Calculations on RhPdB (Fdd2) with DFT-r2SCAN yield a Rh 4d orbital occupancy per atom of 8.2, a mean energy of the filled rhodium 4d states measured from the Fermi level of -3.16 eV, a Pd 4d orbital occupancy per atom of 9.2, a mean energy of the filled palladium 4d states measured from the Fermi level of -2.99 eV, a B 2p orbital occupancy per atom of 2.3 and a mean energy of the filled boron 2p states measured from the Fermi level of -4.50 eV. Calculations on FeRh5Al4 (P4/mmm) with DFT-r2SCAN yield a worst-axis resistivity scaling figure of merit ρ0 × λ of 33.4 ×10⁻¹⁶ Ω m² and a transport spin polarization of 42 %.